{"formula": "α-cristobalite SiO2(101) with 4.9 single silanols per nm²", "case": "etch step (*NH)(*O)2SiF + HF(g) + NH3(g) → (*NH)(*O)SiF2 + *OH + NH3(g) (HF breaking the Si-O back bond, with NH3 as the proton's relay; NH in place of one of the site's O neighbours), 1.63 nm² cell", "xc": "HSE06-D3(BJ)//r2SCAN+rVV10", "remark": "r2SCAN+rVV10 missed its lab check on barriers; a barrierless path may exist; a lower adsorbed state, with the proton already passed, may exist; the saddle may be that of another motion", "activation energy from the adsorbed state [eV]": 1.18}
{"formula": "bare TiN(100)", "case": "reaction SiMe3Cl → SiC3H9* + Cl* (SiMe3Cl = chlorotrimethylsilane), 1.16 nm² cell", "xc": "RPBE//r2SCAN+rVV10", "remark": "r2SCAN+rVV10 missed its lab check on barriers; its electronic state is in doubt", "activation barrier from the adsorbed state [eV]": 1.47, "transition-state energy relative to the separated reactants [eV]": 1.84}
{"formula": "otherwise H-terminated 4H-SiC(000-1) with bilayer steps", "case": "reaction PH3(g) → PH2* + H* (dissociative adsorption) at two neighbouring atoms of a step's edge (bare Si and bare Si), 2.62 nm² cell", "xc": "ωB97M-V//r2SCAN+rVV10", "remark": "r2SCAN+rVV10 missed its lab check on barriers; a barrierless path may exist; a spin crossing wasn't calculated", "activation energy from the adsorbed state [eV]": 0.03, "activation energy for the back reaction [eV]": 2.94}
{"formula": "otherwise H-terminated Si(001)-(2×1) with rebonded SB steps", "case": "reaction GaCl3(g) → GaCl2* + Cl* (dissociative adsorption) at the two atoms of the upper terrace's last dimer (bare Si and bare Si), 4.73 nm² cell", "xc": "r2SCAN+rVV10", "remark": "this method missed its lab check on barriers; no saddle was found; the barrier from the intact adsorbed state is unknown", "Ea from the start of the path [eV]": 0.00}
{"formula": "β-Si3N4(0001) with 6.0 NH2 and 6.0 NH per nm²", "case": "reaction N-H* + N-HfCl3* → (N)2HfCl2* + HCl (later ligand exchange; following N-H* + HfCl4 → N-HfCl3* + HCl; the grafted Hf is bonded to one N and three NH2 of the surface), 1.50 nm² cell", "xc": "ωB97M-V//r2SCAN+rVV10", "remark": "r2SCAN+rVV10 missed its lab check on barriers", "activation energy [eV]": 1.26, "reverse barrier from the adsorbed products [eV]": 0.07, "overall energy barrier including desorption (largest rise from any state to a later one) [eV]": 1.56}
{"formula": "clean AlN(10-10)", "case": "reaction Sc (adatom) + Al (top layer) → Sc (top layer) + Al (adatom) (an adatom's exchange into the top layer), 1.23 nm² cell", "xc": "r2SCAN+rVV10", "remark": "not checked against measurements", "activation energy [eV]": 1.73, "activation energy for the back reaction [eV]": 2.02}
{"formula": "bare anatase TiO2(101)", "case": "reaction MoO2Cl2 → MoO2Cl* + Cl* (dissociative adsorption), 1.16 nm² cell", "xc": "HSE06-D3(BJ)//r2SCAN+rVV10", "remark": "r2SCAN+rVV10 missed its lab check on barriers; a lower path may exist", "activation energy from the adsorbed state [eV]": 0.32, "transition-state energy relative to the separated reactants [eV]": -1.40, "activation energy for the back reaction [eV]": 0.56, "overall activation energy, largest rise from any state to a later one [eV]": 0.32}
{"formula": "bare (100)-oriented Ge surface reconstructed into a p(2×2) pattern of tilted dimers", "case": "reaction SiH4 → SiH3* + H*, 1.28 nm² cell", "xc": "optB88-vdW//r2SCAN+rVV10", "remark": "r2SCAN+rVV10 missed its lab check on barriers; a lower path may exist", "activation barrier from the adsorbed state [eV]": 0.74, "transition-state energy relative to the separated reactants [eV]": 0.40}
{"formula": "H-capped Si0.5Ge0.5(001)-2×1", "case": "reaction H* + H* → H2(g) (recombinative desorption) at the two atoms of one dimer (Si-H and Si-H), 2.46 nm² cell", "xc": "HSE06-D3(BJ)//r2SCAN+rVV10", "remark": "r2SCAN+rVV10 missed its lab check on barriers; one random arrangement of the alloy", "activation energy [eV]": 2.62, "reverse barrier from the adsorbed products [eV]": 0.57}
{"formula": "OH-terminated a-Al2O3, 7.2 OH/nm²", "case": "etch step *Al + *OH + HBr(g) → *Al-Br + H2O(g) (HBr turning OH into H2O), 1.11 nm² cell", "xc": "HSE06-D3(BJ)//r2SCAN+rVV10", "remark": "not checked against measurements; a higher saddle may lie on the way; a lower path may exist; one patch of a glass that a learned potential made; other bonds change too; the saddle covers only a later part of the step; the surface is metastable, as it has a lower form", "ETS − EIS [eV]": 0.01, "transition-state energy relative to the separated reactants [eV]": -0.71}
{"formula": "AlN(0001) with 0.75 ML NH2 + 0.25 ML NH3 on the surface Al atoms", "case": "reaction N-H* + SiMe2(NMe2)2 → N-SiMe2(NMe2)* + HNMe2 (SiMe2(NMe2)2 = bis(dimethylamino)dimethylsilane), 1.00 nm² cell", "xc": "rev-vdW-DF2//r2SCAN+rVV10", "remark": "r2SCAN+rVV10 missed its lab check on barriers; the polar slab has an unscreened field", "activation barrier from the adsorbed state [eV]": 2.46, "transition-state energy relative to the separated reactants [eV]": 1.95}
{"formula": "amorphous InGaZnO4 film surface with an areal OH density of 6.9/nm²", "case": "reaction C6H6N* + H* → aniline at a full inhibitor layer of aniline (bound by aniline + OH* → C6H6N* + H2O; 4.3 per nm²), 1.16 nm² cell", "xc": "rev-vdW-DF2//r2SCAN+rVV10", "remark": "r2SCAN+rVV10 missed its lab check on layers' densities and losses; one patch of a glass that a learned potential made; the slab has a lower form", "activation barrier [eV]": 1.45, "reaction energy excluding product desorption [eV]": 0.56, "reaction energy including product desorption [eV]": 1.39, "by-product desorption energy [eV]": 0.84}
{"formula": "a-HfO2 with 6.7 F/nm²", "case": "etch step *HfF4 + HCl(g) → *HfF4-Cl + H (on 1 O) (HCl splitting its H-Cl bond), at a site where one Hf atom starts bonded to O at 1.96, O at 2.03, O at 2.03, F at 2.16, F at 2.18, F at 2.25, F at 2.43 Å, 1.19 nm² cell", "xc": "r2SCAN+rVV10", "remark": "not checked against measurements; a barrierless path may exist; a higher saddle may lie on the way; one patch of a glass that a learned potential made; one site of one small amorphous model; the saddle covers only a later part of the step; the saddle may be that of another motion; the surface is metastable, as it has a lower form", "ETS − EIS [eV]": 0.44, "transition-state energy relative to the separated reactants [eV]": -0.62}
{"formula": "adsorbate-free wurtzite-type ZnO(10-10)", "case": "etch step CH2F2(g) → CH2F (on 1 O and 1 Zn) + F (on 1 Zn) (CH2F2 breaking its C-F bond), 1.34 nm² cell", "xc": "rev-vdW-DF2//r2SCAN+rVV10", "remark": "not checked against measurements", "activation energy from the adsorbed state [eV]": 1.35, "transition-state energy relative to the separated reactants [eV]": 0.84, "energy barrier for the reverse reaction [eV]": 2.22}
{"formula": "bare tungsten(110)", "case": "reaction C4H10N* → C4H8 + NH2* at a full inhibitor layer of butylamine (bound by BuNH2 → C4H10N* + ½ H2; 6.1 per nm²), 1.48 nm² cell", "xc": "r2SCAN+rVV10", "remark": "this method missed its lab check on layers' densities and losses", "activation barrier [eV]": 1.68, "highest energy barrier from a minimum lying on the path itself [eV]": 1.82, "reaction energy excluding product desorption [eV]": 1.44, "reaction energy including product desorption [eV]": 1.79, "by-product desorption energy [eV]": 0.35}
{"formula": "H-covered GaN(0001), with one Al atom in the nearest like top site that isn't bonded to the site", "case": "reaction H* + H* → H2(g) (recombinative desorption) at two neighbouring top atoms (Ga-H and Ga-H), H on three top atoms in four, 1.05 nm² cell", "xc": "RPBE//r2SCAN+rVV10", "remark": "r2SCAN+rVV10 missed its lab check on barriers", "activation energy [eV]": 2.32, "reverse barrier from the adsorbed products [eV]": 0.30}